Simulation summary

Task: estimate the HSE06 hybrid DFT result for a neutral Si vacancy in CaAlSiN3 [P21] (36-atom cell, from the pure elements).
Answer: defect formation energy 12.0 eV

Q: What does r2SCAN meta-GGA give for neutral interstitial copper (Cu(i)) in CuZnCr4S8 [I-4m2, tetragonal] (28-atom cell)?
A: The largest shift of a host atom is 0.235 Å.

Task: estimate the vdW-DF2 result for the (100) surface plane of FrCuF3 [I4/mcm, tetragonal] (9.9 Å film) (remark: doubtful).
Answer: work function 6.5 eV

Task: estimate the optPBE-vdW result for the (001) surface plane of SrZnGa2 [Cmcm, orthorhombic] (6.7 Å film) (remark: doubtful: it includes the strain energy of another functional's geometry).
Answer: surface energy 0.6 J/m²

Q: What does DFT (PBEsol) give for the (110) surface of Y4AgZn [P4/mmm] (12.5 Å film)?
A: The work function is 3.1 eV.

Task: estimate the DFT (PBEsol) result for a neutral lithium vacancy (V(Li)) in double perovskite Ba2LiOsO6 (40-atom cell, from the pure elements) (remark: doubtful: two programs disagree under PBEsol).
Answer: defect formation energy 3.5 eV

Q: What does DFT (PBEsol) give for nitrogen incorporated on the oxygen sublattice (N(O)) in cesium plutonyl chloride [C2/m, monoclinic] (12.5% N)?
A: The lattice constant a is 12.24 Å, the lattice constant b is 7.379 Å, the lattice constant c is 5.980 Å, the mean distance from the doped site to its nearest neighbour is 1.711 Å and the change in volume per atom is -0.133 %.

Q: What does DFT (PBEsol) give for Ta4NbMo [P4/mmm]?
A: The volume is 17 Å³ per atom.

Q: What does DFT (PBEsol) give for the (10-10) surface of V2ZnN [P63/mmc] (9.9 Å film)?
A: The density of states within about 0.2 eV of the Fermi level is 0.608 states/eV per atom.

Task: estimate the vdW-DF3-opt2 result for a neutral nitrogen vacancy (V(N)) (site 3 of 4) in TaMo4CN4 [P3m1, trigonal] (40-atom cell).
Answer: density of states within about 0.4 eV of the Fermi level 0.377 states/eV per atom

Q: What does DFT (PBEsol) give for the (001) surface plane of Ni8Al [I4/mmm, tetragonal] (7.0 Å film)?
A: The work function is 5.0 eV.

Q: What does DFT-LDA give for the (101) surface of IrNiCu4 [P4/mmm] (10.1 Å film) (remark: doubtful: it includes the strain energy of another functional's geometry)?
A: The surface energy is 2.3 J/m².